Computed values

crystal, space group, theory, remark, harmonic mean of the directional hole effective masses [m0]
InGaSe2, "I222, orthorhombic", mBJ, -, 0.505
Hf3TiO8, "C222, orthorhombic", PW91, doubtful, 2.838